thermal ALD of Ir on Ir(111) using Ir(CH$_{2}$CHCH$_{2}$)$_{3}$ and (CH$_{3}$)$_{3}$CNH$_{2}$, doses: 10 Pa for 2 s then 100 Pa for 10 s, with 5 s purges
functional: a mean-field microkinetic model on optB88-vdW//rev-vdW-DF2 (worse than guessing on published processes)
remark: this model missed its lab check; the precursor already loosens a ligand as it lands; the model has no sink for the precursor's carbon, so any that stays limits growth; unlimited, CVD-like growth from an endless supply of gas, with solid C favoured
net Ir growth per cycle at 400 °C: 0.48 atoms/nm²

AlCl3 on an otherwise clean Pd(111) surface, undissociated, 0.95 molecules/nm²
functional: r²SCAN+rVV10
remark: this method missed its lab check
adsorption energy E$_{ads}$, with ½ E(Al$_{2}$Cl$_{6}$) as the adsorbate reference: -1.63 eV

B occupying Si sites at the (131) twin plane in C54 TiSi$_{2}$, 1.37 solute atoms per nm², with a the shortest axis and c the longest
functional: LAK + Landauer transport
remark: the same calculation in r2SCAN missed its lab check on pure metals' clean boundaries; may not be converged
solute-induced increase in specific grain boundary resistance: -0.080 fΩ m²
resistance–area product (RA): 1.83 fΩ m²
⟨R⟩, average electron reflection probability: 53.5 %
Landauer conductance per unit area: 0.2919 ×10¹⁵ S/m²

bare Ru(0001) slab, reaction MoCl5 → MoCl4* + Cl* at a full inhibitor layer of aniline (bound by aniline → C6H6N* + ½ H2; 1.9 per nm²), less one molecule per cell,, 1.57 nm² cell, gas at 10 Pa
functional: transition-state theory on optB88-vdW//r²SCAN+rVV10
remark: not checked against measurements; an unconfirmed saddle; its electronic state is in doubt; other bonds change too; the product can fall back, so it assumes a further step that takes 1 s; with estimated vibrations
log10 of net reaction events per site per second at 250 °C, disregarding competing reactions: 4.0
log10 of net reaction events per site per second at 400 °C, disregarding competing reactions: 3.5
log10 of net reaction events per site per second at 550 °C, disregarding competing reactions: 3.0